Within optB88-vdW//r2SCAN+rVV10, the reaction O-H* + Ru(chd)(CO)3 → O-Ru(CO)3(chd·H)* (Ru(chd)(CO)3 = tricarbonyl(1,3-cyclohexadiene)ruthenium) at a full inhibitor layer of butylphosphonic acid (bound by BuPO3H2 + OH* → PC4H10O3* + H2O; 3.4 per nm²), less one molecule per cell, on amorphous SiO₂ with 4.1 OH/nm² (1.45 nm² cell) (remark: not checked against measurements; one patch of a glass that a learned potential made; the slab has a lower form) is found to have a transition-state energy (relative to the separated reactants) of 1.48 eV, an activation barrier (from the adsorbed state) of 2.59 eV, a shift of the transition-state energy by the inhibitor (inhibited less uninhibited surface, each at its best site) of 1.83 eV and a reaction energy (from the separated reactants to the adsorbed products) of 0.25 eV. The reaction Hf(OiPr)4 → Hf(OiPr)3* + OiPr* (Hf(OiPr)4 = tetraisopropoxohafnium) at a full inhibitor layer of (dimethylamino)trimethylsilane (bound by SiMe3(NMe2) → SiC5H14N* + ½ H2; 2.0 per nm²) on clean W(110) (1.48 nm² cell) was studied in r2SCAN+rVV10 (remark: not checked against measurements; the inhibitors move aside, over an unknown barrier), where its transition-state energy (relative to the separated reactants) equals 2.22 eV, its activation barrier (from the adsorbed state) equals 3.06 eV and its shift of the transition-state energy by the inhibitor (inhibited less uninhibited surface, each at its best site) equals 5.70 eV. The reaction N-H* + HfCl4 → N-HfCl3* + HCl at a full inhibitor layer of acetic acid (bound by AcOH + NH2* → C2H3O2* + NH3; 4.3 per nm²), less one molecule per cell, on non-crystalline Si₃N₄ with 4.3 surface NH₂ and 4.3 surface NH per square nanometer (1.16 nm² cell) was studied in rev-vdW-DF2//r2SCAN+rVV10 (remark: not checked against measurements; its edge-sharing tetrahedra may be unusually reactive; one patch of a glass that a learned potential made; the slab has a lower form), where its transition-state energy (relative to the separated reactants) equals -0.26 eV, its activation barrier (from the adsorbed state) equals 1.51 eV, its shift of the transition-state energy by the inhibitor (inhibited less uninhibited surface, each at its best site) equals 0.81 eV, its reaction energy (from the separated reactants to the adsorbed products) equals -0.43 eV and its reaction energy (from the separated reactants to the separated products) equals -0.40 eV.